First-principles data

r2SCAN on HSE06 geometries run on monoclinic HfO2, Ta_{Hf}–C_{O} complex, charge +2, spin 1/2, on the O site with 3 Hf at a mean 2.08 Å, about C1 symmetry, nucleus: Hf with 7 O at 2.03 to 2.24 Å, 3.11 Å from the atom with the most spin finished: net spin on the atom (in its Voronoi cell) = 0.011 electrons